Simulation summary

Task: estimate the PBEsol result for Ge3NaPt (I4mm) (remark: doubtful).
Answer: density of states within about 0.2 eV of the Fermi energy 0.383 states/eV per atom

Task: estimate the PBEsol result for ordered CoSi0.5Ge0.5 (P4/mmm) (+2% strain along the [110] axis, no transverse cell relaxation).
Answer: density of states within about 0.2 eV of the Fermi energy 0.800 states/eV per atom, mean Fermi velocity ⟨v_F⟩ 2.927 10⁵ m/s, spin polarization ratio near the Fermi energy -49.73 % and maximum site-projected spin moment 0.622 μ_B